Ti$_{4}$ZnC$_{3}$ (P6$_{3}$/mmc) by r2SCAN meta-GGA (remark: metallic, and in good metals electrons carry most of the heat) -> bulk-to-shear modulus ratio 1.46, longitudinal sound velocity 8.02 km/s, S-wave velocity V$_{S}$ 4.80 km/s, Debye-averaged speed of sound 5.31 km/s, Debye temperature θ$_{D}$ 691 K, theoretical minimum κ$_{L}$ 1.9 W/(m K)